Simulation summary

When a complex of magnesium substituting for silicon and the carbon self-interstitial in 4H-silicon carbide (4H, q = -2, Cs symmetry) is calculated with RPBE at r²SCAN's lattice, the d(C–C) at the defect is 1.342 Å.